formula; system; theory; remark; impurity segregation energy with respect to the substitutional position in bulk Rh (negative = attractive) [eV]
F segregated at the Σ3 (112)[1-10] symmetric tilt grain boundary in fcc Rh; energetically preferred interstitial position, 0.71 nm² of boundary area per solute atom; DFT (r2SCAN); this method missed its lab check; -0.65